Simulation summary

Compound; Case; Functional; Remark; Result
beta-Si3N4 (10-10) (clean surface); "surface Si atom (bonded to 3 N, and to N of the adsorbate; 0.4 Å above the adsorbate-free surface's top heavy atom) beside reacted aniline (split into C6H6N (on Si) and H (on N)), 0.76 nm⁻² coverage"; r²SCAN on r²SCAN+rVV10 geometries; other products may be lower; "Bader charge of Si (ground state) 3.09 e; Bader charge of Si (with the core hole, counting its charge) 3.09 e"
a-HfO2 with OH coverage of 6.7 nm⁻²; "Si atom (in SiH3; bonded to 3 H, and to O of the surface) of reacted SiH3Cl (split into SiH3 (on O) and Cl (on Hf)), 0.84 nm⁻² coverage"; r²SCAN on r²SCAN+rVV10 geometries; "one small patch, and a learned potential made the glass; other products may be lower"; "Bader charge of Si (ground state) 2.77 e; Bader charge of Si (with the core hole, counting its charge) 2.19 e; adsorbate's gain of Bader electrons with the core hole (which overstates the charge transfer) 0.27"